DFT results

PBE0-D4//rev-vdW-DF2 gives the sublimation 1/2 Al2(C8H15N2)2(Et)4(s) → AlC12H25N2(g) (C8H15N2 has SMILES CCC(C)N=C1CCC[N-]1) (molecular crystal, sp. gr. P21/c, Z(primitive) = 2) (remark: the same calculation in rev-vdW-DF2 missed its lab check on differences between like compounds) an enthalpy change on sublimation at 298 K of 120.2 kJ/mol.